PtCuSn$_{2}$ (space group P$\bar{3}$m1, no. 164) by r2SCAN+rVV10 → net magnetic moment 0.0 μB/atom
Mg$_{8}$Hg$_{7}$ZnSi$_{16}$As$_{32}$ (space group I$\bar{4}$, no. 82) by r2SCANh → net magnetic moment 0.0 μB/atom
HoVO$_{4}$ (space group I4$_{1}$/a, no. 88) by r²SCAN (remark: 4f moments left out) → net magnetic moment 0.0 μB/atom
Al4C2SeS (space group I-4) by r2SCANh → net magnetic moment 0.0 μB/atom